Simulation summary

We ran PBE0-D3(BJ)//ωB97X-D3(BJ) on the gas-phase electron-impact dissociative ionization TaCl₄(NH₂) + e⁻ → Cl⁺ + TaCl₃(NH₂) + 2e⁻ (remark: not checked against measurements) and found that its thermodynamic threshold (T = 0 K) is 16.88 eV.